Simulation summary

* Rh5Bi8 (space group C2/m), (4 0 -1) surface: r²SCAN+rVV10 E_surf 0.74 J/m^2
* Ba9Sc2Hf6O23F2 (space group I4/mmm): r2SCAN mean surface energy of the equilibrium morphology 0.61 J/m^2, fraction of the Wulff shape covered by the predominant {hkl} family 64 %, flatness of the Wulff construction 3.62, Wulff shape elongation 1, sphericity (Wulff construction) 0.67, 5 nm particle formation energy -3.552 eV atom⁻¹
* MnAl2O4 spinel, (3 3 1) surface: r²SCAN+U (remark: may be polar) E_surf 1.93 J/m^2
* Sr4MnTi3O12 (space group Im-3m): r²SCAN+U ΔHf -3.23 eV atom⁻¹